Calculated properties

CdPb2Se2Te (P-3m1, trigonal) by r²SCAN-L -> atomic volume 29 Å^3/atom